{"formula": "Sc2HfNi4Si4", "sg": "Immm", "xc": "r²SCAN", "interband ε2 (0.5 eV)": 34, "interband ε2 (0.75 eV)": 24, "interband ε2 (1 eV)": 28, "interband ε2 (1.25 eV)": 28, "interband ε2 (1.5 eV)": 24, "interband ε2 (2 eV)": 19}
{"formula": "Ra2CoNbO6", "sg": "I4/mmm", "xc": "HSE06", "sizes of the largest moments within atomic spheres (Co) [μB]": 3.01, "sizes of the largest moments within atomic spheres (O) [μB]": 0.20}
{"formula": "MgMnTe4", "sg": "P21/c", "xc": "r2SCAN+rVV10", "electron density of states mass [m_e]": 1.1, "effective density of conduction states at 300 K [per cm³]": 3.1e+19, "distance to the next conduction band of its spin [eV]": 0.06, "hole mass [m_e]": 0.41, "hole density of states mass [m_e]": 0.62, "effective density of valence states at 300 K [per cm³]": 1.2e+19}
{"formula": "RbHCl", "sg": "P21/c", "xc": "r2SCAN+rVV10", "distance to the next valence band [eV]": 0.00}